Crystal  Space group  experiment  Functional  Result
orthorhombic Y2W3O12  Pbcn  density = 4.4 g/cm³  r²SCAN  ρ_calc 4.27 g/cm3; formation energy with respect to competing phases 17 meV per atom; cohesion energy 6.74 eV per atom
tetragonal Nb₂Ti₂Zn  I4/mmm, no. 139  -  r²SCAN  ρ_calc 6.87 g/cm3; formation energy with respect to competing phases 8 meV per atom; cohesion energy 4.82 eV per atom; electronic density of states at the Fermi level N(EF) 1.08 per eV per atom
Ta2V4O9  P3c1  -  r²SCAN+U  ρ_calc 7.06 g/cm3; formation energy with respect to competing phases 20 meV per atom
monoclinic CdSe₄Zn₃  C2, no. 5  -  r²SCAN+rVV10  ρ_calc 5.45 g/cm3; formation energy with respect to competing phases 5 meV per atom; cohesion energy 2.95 eV per atom
Fe5Co2Ni  P4/mmm  -  r²SCAN  ρ_calc 8.25 g/cm3; formation energy with respect to competing phases 20 meV per atom; cohesion energy 4.81 eV per atom; electronic density of states at the Fermi level N(EF) 0.56 per eV per atom
trigonal BO₄V  P3₁21, no. 152  -  r²SCAN+U  ρ_calc 2.94 g/cm3; formation energy with respect to competing phases 7 meV per atom
cubic C₃OTi₄  Pm3̄m, no. 221  -  r²SCAN  ρ_calc 5.08 g/cm3; formation energy with respect to competing phases 33 meV per atom; cohesion energy 7.01 eV per atom; electronic density of states at the Fermi level N(EF) 0.32 per eV per atom
tetragonal FePTa₄  P4/mcc, no. 124  density = 14.45 g/cm³ (Nb4CoSi type, X-ray density, X-ray diffraction)  r²SCAN  ρ_calc 14.37 g/cm3; formation energy with respect to competing phases 148 meV per atom; cohesion energy 7.02 eV per atom; electronic density of states at the Fermi level N(EF) 0.46 per eV per atom
tetragonal B₈Ba₄Br₃Ga₂NaO₁₈  P4₂nm, no. 102  -  r²SCAN  ρ_calc 4.25 g/cm3; formation energy with respect to competing phases -14 meV per atom; cohesion energy 6.01 eV per atom
rhombohedral Se₂Sn  R3̄m, no. 166  Se2Sn (P-3m1): cohesive energy = 3.03 eV per atom (heats of formation); Se2Sn (trigonal, P-3m1): density = 6.01 g/cm³  r²SCAN+rVV10  ρ_calc 5.78 g/cm3; formation energy with respect to competing phases -65 meV per atom; cohesion energy 3.40 eV per atom
cubic In₂S₄Zn  -  density = 4.74 g/cm³ (spinel, prepared at 40 kbar and 670 K, quenched)  r²SCAN+rVV10  ρ_calc 4.72 g/cm3; formation energy with respect to competing phases -9 meV per atom; cohesion energy 3.59 eV per atom
scheelite-type SrMoO4  I41/a  density = 4.662 g/cm³ (scheelite)  r²SCAN  ρ_calc 4.69 g/cm3; formation energy with respect to competing phases -256 meV per atom; cohesion energy 5.90 eV per atom
monoclinic CrFGaO₄V  C2/m, no. 12  -  r²SCAN+U  ρ_calc 4.36 g/cm3; formation energy with respect to competing phases 14 meV per atom
rhombohedral Ni₂S₆Zr₃  R3c, no. 161  -  r²SCAN+rVV10  ρ_calc 4.83 g/cm3; formation energy with respect to competing phases 6 meV per atom; cohesion energy 5.72 eV per atom
tetragonal Ga₃HfIr₂Ru₂  P4̄m2, no. 115  -  r²SCAN+rVV10  ρ_calc 14.14 g/cm3; formation energy with respect to competing phases -17 meV per atom; cohesion energy 6.23 eV per atom; electronic density of states at the Fermi level N(EF) 0.19 per eV per atom
orthorhombic InK₃P₂  Ibam, no. 72  density = 2.58 g/cm³ (orthorhombic, X-ray density)  r²SCAN+rVV10  ρ_calc 2.64 g/cm3; formation energy with respect to competing phases -21 meV per atom; cohesion energy 2.61 eV per atom
rhombohedral La₈Mg₂N₉  R3̄m, no. 166  -  r²SCAN  ρ_calc 6.40 g/cm3; formation energy with respect to competing phases 17 meV per atom; cohesion energy 5.50 eV per atom; electronic density of states at the Fermi level N(EF) 0.16 per eV per atom
cubic BeO₃Th  Pm3̄m, no. 221  -  r²SCAN  ρ_calc 9.94 g/cm3; formation energy with respect to competing phases 395 meV per atom; cohesion energy 6.96 eV per atom
tetragonal CaO₂Sr  P4/mmm, no. 123  -  r²SCAN  ρ_calc 4.26 g/cm3; formation energy with respect to competing phases 55 meV per atom; cohesion energy 5.43 eV per atom
monoclinic HoO₄Y  Cm, no. 8  -  r²SCAN  ρ_calc 6.92 g/cm3; formation energy with respect to competing phases 1 meV per atom
Ge3SiO8  P3221  -  r²SCAN  ρ_calc 3.88 g/cm3; formation energy with respect to competing phases 51 meV per atom; cohesion energy 5.32 eV per atom
monoclinic C₅Mo₂Nb₄  C2/m, no. 12  -  r²SCAN  ρ_calc 7.93 g/cm3; formation energy with respect to competing phases 81 meV per atom; cohesion energy 7.26 eV per atom; electronic density of states at the Fermi level N(EF) 0.43 per eV per atom
rhombohedral Mg₃N₂O₂Ta  R3̄m, no. 166  -  r²SCAN  ρ_calc 6.62 g/cm3; formation energy with respect to competing phases 57 meV per atom; cohesion energy 5.65 eV per atom; electronic density of states at the Fermi level N(EF) 0.12 per eV per atom
AlDyO₃ perovskite  -  density = 7.702 g/cm³ (perovskite, from unit-cell volume)  r²SCAN  ρ_calc 7.78 g/cm3; formation energy with respect to competing phases -9 meV per atom